Crystal, Space group, System, Theory, Remark, Result
CsLiCdTeSe, C222₁, -, DFT-HSE06, -, mean distance from Se to its 4 nearest neighbours 2.665 Å
Sc₂Ir₃Ga, R-3m, -, DFT (LDA), -, density of states within about 0.2 eV of the Fermi level 0.640 states/eV per atom
Al₅As₃Bi₂, R3m, -, DFT-PBEsol, without LO-TO splitting, highest zone-center phonon frequency 350 cm-1
GaInAsSb, P3m1, +1.5% biaxial strain in the (11-20) plane, BEEF-vdW, -, volume 31.2 Å³/atom
Ru₇Al, Fmm2, -, BLYP, -, density of states within about 0.2 eV of the Fermi level 0.967 states/eV per atom
Zn₃SbI₃, Pm, -, DFT-PBEsol, -, transverse speed of sound in a polycrystal 1.483 km/s; elastic Debye temperature 152.9 K
Mg₂ZnO₃, Immm, uniaxial strain ε = -0.8% along [001], PET-OMat-S (machine-learned potential), -, "energy relative to the unstrained cell 0.537 meV/atom; uniaxial stress, positive in tension -2.149 GPa"
In2Ga4AsP3Sb2, C2, -, revPBE0, -, calculated band gap 1.33 eV